First-principles data

Mg3CdTe4 in P-43m, Re on Mg's site, an ordered alloy by HSE => d$_{min}$(Re–Te), q = +2 2.58 Å, off-centre displacement of the Re atom at charge +2 0.01 Å, d$_{min}$(Re–Te), q = +1 2.68 Å, off-centre displacement of the Re atom at charge +1 0.01 Å, d$_{min}$(Re–Te), q = 0 2.76 Å, off-centre displacement of the Re atom at charge 0 0.00 Å